Calculated properties

Formula  Symmetry  Case  Functional  Remark  Result
cubic CaPtBi(111)  F4̄3m  -  r2SCAN+rVV10  -  surface energy 0.9 J/m^2
trigonal ScAlAs₂  P3m1  -  HSE06+D3  -  net spin moment 0.0 Bohr magnetons per atom
4H-SiC, doped with 10^18 cm⁻³ Ga, grown at 1400 °C with anion share 1  -  -  VASP (PBEsol)  an upper limit  log10 of the compensating charge density in e/cm³ 12
tetragonal CsTaN₂  I4̄2d  -  r2SCAN+rVV10  -  D_calc 6.78 g cm⁻³; formation energy with respect to competing phases -256 meV per atom; atomisation energy per atom 5.85 eV/atom
rhombohedral ordered Ba₀.₇₅Sr₀.₂₅O  R3̄m  -  r2SCAN meta-GGA  -  cell volume per atom 20 Å^3/atom
ThAl2  P6/mmm  (10-12) surface  DFT (PBE)  -  electron work function 3.5 eV
tetragonal KRu₂P₂  I4/mmm  -  DFT (PBE)  -  D_calc 4.87 g cm⁻³; formation energy with respect to competing phases -184 meV per atom; atomisation energy per atom 4.91 eV/atom; electronic DOS g(E_F) 0.47 per eV per atom
O-bridged dimer structure HO–Si(O)(O)–O–Si–CH₃  -  -  VASP (PBE, initial state)  -  left-atom Si 2p BE shift 1.69 eV; Si 2p binding energy shift of the right atom 0.37 eV
tetragonal NdCuOSe(001)  P4/nmm  -  r2SCAN meta-GGA  may be polar  surface energy 1.6 J/m^2
rhombohedral PdGe₂Te₃Se(0001)  R3̄m  -  r2SCAN meta-GGA  -  surface energy 0.0 J/m^2
monoclinic GdBrCl₂  P2₁/m  -  r2SCAN+rVV10  -  cell volume per atom 25 Å^3/atom
tetragonal LiLaSnSb  P4/nmm  -  r2SCAN+rVV10  -  D_calc 5.97 g cm⁻³; formation energy with respect to competing phases 69 meV per atom; atomisation energy per atom 3.91 eV/atom; electronic DOS g(E_F) 0.39 per eV per atom